DFT results

Ba<sub>3</sub>TaAs<sub>3</sub>O in Pnma by r2SCAN+rVV10 → rms displacement at 298 K (As, a) 0.114 Å, rms displacement at 298 K (As, b) 0.115 Å, rms displacement at 298 K (As, c) 0.113 Å, rms displacement at 298 K (O, a) 0.092 Å, rms displacement at 298 K (O, b) 0.110 Å, rms displacement at 298 K (O, c) 0.112 Å
AgGa<sub>5</sub>S<sub>8</sub> in P-42m by DFT (r2SCAN) → rms displacement at 298 K (Ag, c) 0.121 Å, rms displacement at 298 K (Ag, perpendicular to c) 0.173 Å, rms displacement at 298 K (Ga, c) 0.103 Å, rms displacement at 298 K (Ga, perpendicular to c) 0.095 Å, rms displacement at 298 K (S, c) 0.100 Å, rms displacement at 298 K (S, perpendicular to c) 0.101 Å
GaC<sub>4</sub>N<sub>2</sub>H<sub>4</sub>Cl<sub>3</sub> in C2/c by r2SCAN+rVV10 → rms displacement at 298 K (Ga, a) 0.142 Å, rms displacement at 298 K (Ga, b) 0.146 Å, rms displacement at 298 K (Ga, c) 0.143 Å, rms displacement at 298 K (C, a) 0.177 Å, rms displacement at 298 K (C, b) 0.177 Å, rms displacement at 298 K (C, c) 0.162 Å
Sr<sub>2</sub>ZnSbP in P2<sub>1</sub>/m by r2SCAN+rVV10 → rms displacement at 298 K (Sr, a) 0.129 Å, rms displacement at 298 K (Sr, b) 0.102 Å, rms displacement at 298 K (Sr, c) 0.108 Å, rms displacement at 298 K (Zn, a) 0.108 Å, rms displacement at 298 K (Zn, b) 0.114 Å, rms displacement at 298 K (Zn, c) 0.127 Å